compound; symmetry; case; theory; remark; result
Ti(OiPr)4 adsorbed on bare Pd(111); -; coverage 0.61 per nm², intact; r²SCAN+rVV10; this method missed its lab check; electronic adsorption energy ΔE_ads, exothermic negative -2.52 eV
molybdenum disilicide (MoSi2); I4/mmm; vacancy-assisted Co migration, on Si's site, paired with a vacancy of Si; DFT-r2SCAN; "not checked against measurements; may not be converged with the cell's size"; binding energy of the solute–vacancy pair (positive values mean binding) -0.15 eV
substitutional beryllium on an titanium site in a-TiB2; -; mean over sites; DFT-r2SCAN; a learned potential made the glass; "magnetic moment on Be 0 μ_B; dNN of Be 2.00 Å"
Al2AsSb; P-4m2; Te atom occupying a Sb lattice site, an ordered alloy; r²SCAN+rVV10; -; Bader charge of the Te atom in charge state +1 -1.47 e
third stable intermediate on the aqueous H2F3⁻ pathway for Si-N bond breaking in Si(CH3)2(NH2)-NHSiH3 as a cluster model of SiCN; -; "3 further explicit waters, etchant at 1 mol/L, associative path; at this point: adduct"; B3LYP-D4/C-PCM; -; distance between the central Si and the leaving N 2.140 Å
amorphous ternary oxide containing indium and gallium in a mole ratio of 3 to 1; -; "In atom (bonded to 6 O; 3.90 Å from the defect) at an O vacancy holding one H (charge +1; as H on metal; the missing O was bonded to 4 In; nearest metals In at 1.9 Å, In at 2.3 Å, In at 2.6 Å, In at 2.8 Å and In at 3.3 Å)"; LAK on r²SCAN geometries; "such values missed their lab check, which had only other elements; a learned potential made the glass"; indium-115 quadrupolar coupling C_Q -294 MHz
*CH3CH2CH2CH2 → *CH3CH2CHCH2 + *H over Rh(100); -; -; rev-vdW-DF2; this method missed its lab check; intrinsic activation energy of the surface step, from the adsorbed reactant 0.15 eV
nitrided SiO2 film on the polar 4H-SiC surfaces; -; "N atom (bonded to 1 H at 1.03 Å and 3 Si at 1.91 to 1.95 Å; bonded to the added H; 0.8 Å into the 4H-SiC from the interface at the C face (000-1) of 4H-SiC) at interstitial H (charge +1; 0.2 Å into the amorphous SiO2 from the interface at the C face (000-1) of 4H-SiC) in a stack"; HSE06 ΔSCF; "atoms' shifts narrowly missed their lab check; one small model of the interface"; N 1s CEBE (zero at EV of 4H-SiC, scale calibrated to one measured line) 399.08 eV
Sb_6/β-Si3N4(10-10) with surface NH2 and NH densities of 4.5 and 4.5 nm⁻², respectively; -; lowest form found, unreacted with the surface; r²SCAN+rVV10; this method missed its lab check; "energy released per atom when isolated adatoms aggregate into the cluster (positive if exothermic) 1.96 eV; ΔE for detaching one adatom to infinite separation on the surface 2.42 eV; mean adsorption energy per atom relative to free atoms (positive = exothermic) 2.37 eV; binding energy relative to separate adsorbed clusters of 4 and 2 atoms (positive if bound) 0.85 eV; binding energy relative to separate adsorbed clusters of 3 and 3 atoms (positive if bound) 1.39 eV"
hydroxylated (-111) surface of monoclinic ZrO2 with 4.5 bridging OH groups per nm²; -; "C atom (in C4H11N2Zr; bonded to 3 H and N; one of 3 alike) of the adsorbed product of the step O-Zr(NMe2)3* → O-Zr(NMe2)(NMeCH2)* + HNMe2 (earlier: Zr(NMe2)4 binds at O-H and loses NMe2 as HNMe2), coverage 0.75 per nm²"; PBEsol ΔSCF on r²SCAN+rVV10 geometries; "its lab check passed, but had no case like this; the product may have lower forms"; binding energy Eb of the carbon 1s level with respect to the vacuum level of the surface without adsorbates (calibrated to one measured line) 290.05 eV
Al on Ga's site with added H near the interface of amorphous SiO2 on β-Ga2O3(-201); -; 2.5 Å into the β-Ga2O3 from interface 1; HISS; "one site in one model; a metastable level in HSE06; involves a charge at which the stack's own anions bond to each other; its depth differs with its charge; the same calculation in HSE06 missed its lab check"; thermodynamic transition level ε(+3/+2) relative to the β-Ga2O3 VBM 2.07 eV
one H atom captured in an O vacancy in a-InGaSnO_x (In:Ga:Sn = 4:1:1); -; mean over sites, Fermi level at the conduction band minimum, against ½O2 and ½H2; HSE06 (relaxed in HSE06); "a learned potential made the glass; not checked against measurements; some of its traps are shallow in r2SCAN, and may ionise in a larger cell; at some sites another trap is over 1 eV lower"; formation energy at charge -1 4.52 eV
CHCCH adsorbed on Al/Ru-terminated RuAl(110); -; -; rev-vdW-DF2; -; "net Bader charge of the adsorbate -1.30 e; ΔΦ upon adsorption (1 adsorbate per 1.01 nm²) -0.24 eV; highest harmonic wavenumber of the adsorbate 2983 cm⁻¹"
monoclinic hafnia; -; complex of an Al atom occupying a Hf lattice site and a Ta atom occupying a Hf lattice site, charge -1, spin 1/2, about C1 symmetry, nucleus: O with 1 Al at 2.10 Å, 2 Hf at 2.15 to 2.36 Å and 1 Ta at 2.23 Å, 2.23 Å from the atom with the most spin; DFT-HSE06; -; "¹⁷O A-tensor eigenvalue of smallest magnitude 3.00 MHz; intermediate-magnitude principal value of the ¹⁷O hyperfine tensor 4.99 MHz; ¹⁷O A-tensor eigenvalue of largest magnitude -6.52 MHz; core spin-polarisation contribution to A_iso(¹⁷O) 1.16 MHz"
the reaction H2* → 2 H* on Mo(110) precovered with 2.3 PhEt per nm²; -; 1.75 nm² cell, PhEt: ethylbenzene; RPBE//rev-vdW-DF2; any barrier to entering the layer is left out; transition-state energy relative to the gas-phase reactant -0.18 eV
HfO2 in the antipolar Pbca structure, dual-substituted on the cation sublattice with 6.25% Ba and 12.5% Nb; -; stress-free, one quasi-random Hf26Nb4Ba2O64 cell; HSE06 on r²SCAN+rVV10 geometries; not checked against measurements; energy relative to the polar orthorhombic Pca2_1 phase -15.6 meV per formula unit